ordered In$_{0.2}$Sc$_{0.2}$Al$_{0.6}$N [R3m], uniaxial [0001] strain of -1.2%; r2SCAN meta-GGA; calculated electronic band gap: 2.08 eV
SnGa$_2$Te [I-42d]; r2SCAN meta-GGA; cell volume per atom: 30.0 Å^3/atom
Zn$_4$TaTi [P4/mmm]; MACE-MPA-0 (machine-learned potential); VRH shear modulus G: 61.84 GPa; isotropic Young's modulus in the Voigt–Reuss–Hill (VRH) scheme: 159.4 GPa; elastic stiffness coefficient c$_{11}$: 191.3 GPa; elastic stiffness coefficient c$_{12}$: 91.02 GPa; elastic stiffness coefficient c$_{13}$: 100.9 GPa; elastic stiffness coefficient c$_{33}$: 166.2 GPa
PtTiSi [P-62m]; r2SCAN meta-GGA; cell volume per atom: 14.8 Å^3/atom